- amorphous InGaZnO<sub>4</sub>, Ga atom (bonded to 5 O; to 4 O without the defect; 2.59 Å from the defect) at an O vacancy holding one H (charge -1; as H on metal; the missing O was bonded to 1 In, 1 Ga and 1 Zn; nearest metals In at 1.5 Å, Ga at 1.6 Å, Ga at 2.6 Å, Ga at 3.5 Å and Ga at 3.6 Å): DFT-r2SCAN (remark: not checked against measurements; a learned potential made the glass; the structure isn't a minimum in HSE06; metals trap two of the electrons, and in HSE06 such forms are almost never as stable as charge +1; without the cell's charged background, about 0.2 eV higher per unit of positive charge; with the core hole its sign may differ) initial-state Ga 1s binding energy relative to the average for gallium in the defect-free film -0.09 eV, initial-state Ga 1s core-level shift (CLS) from the same atom's binding energy in the pristine structure -0.17 eV